Calculated properties

r2SCAN+rVV10 with HSE06 band edges gives a zinc telluride (110)/hafnium silicate (100) junction a ΔEv (ZnTe relative to HfSiO4) of 3.94 eV and a ΔEc (ZnTe relative to HfSiO4) of -1.32 eV.

r2SCAN+rVV10 with HSE06 band edges predicts that a gallium phosphide (100)/tetragonal zirconia(100) junction has a ΔEv (GaP relative to ZrO2) of 3.46 eV and a ΔEc (GaP relative to ZrO2) of -0.0241 eV.

r2SCAN+rVV10 with HSE06 band edges gives I4/mmm Sr2TiO4(001) on F-43m CuI(100) a ΔEv (Sr2TiO4 relative to CuI) of -1.73 eV and a ΔEc (Sr2TiO4 relative to CuI) of -0.748 eV.

r2SCAN+rVV10 with HSE06 band edges gives Fm-3m CsH(100) on P63mc ZnO(10-10) a ΔEv (CsH relative to ZnO) of 0.449 eV and a ΔEc (CsH relative to ZnO) of 1.15 eV.

r2SCAN+rVV10 with HSE06 band edges gives a thorium dioxide (111)/hexagonal molybdenum ditelluride (0001) junction a ΔEv (ThO2 relative to MoTe2) of -1.72 eV and a ΔEc (ThO2 relative to MoTe2) of 3.11 eV.

r2SCAN+rVV10 with HSE06 band edges predicts that a silver gallium sulfide (101)/tetragonal barium titanate (100) junction has a ΔEv (AgGaS2 relative to BaTiO3) of 2.45 eV and a ΔEc (AgGaS2 relative to BaTiO3) of 1.43 eV.

r2SCAN+rVV10 with HSE06 band edges gives a RbDyO2(10-14)/tantalum(V) nitride (001) junction (remark: 4f levels left out) a ΔEv (RbDyO2 relative to Ta3N5) of -1.96 eV and a ΔEc (RbDyO2 relative to Ta3N5) of 0.844 eV.

r2SCAN+rVV10 with HSE06 band edges predicts that F-43m ZnTe(111)A on R-3m Bi2GeTe4(0001), fit 2 has a ΔEv (ZnTe relative to Bi2GeTe4) of 0.653 eV and a ΔEc (ZnTe relative to Bi2GeTe4) of 2.34 eV.